DFT results

Compound  Space group  Functional  Modulus of rigidity (Hill average) [GPa]  Young's modulus (Voigt–Reuss–Hill average) [GPa]  Elastic stiffness coefficient c11 [GPa]  Elastic stiffness coefficient c12 [GPa]  Elastic stiffness coefficient c13 [GPa]  Elastic stiffness coefficient c33 [GPa]
rhombohedral ordered HgS₀.₄Te₀.₆  R3m  Stillinger-Weber (force field)  16.10  43.56  71.14  38.75  36.72  78.57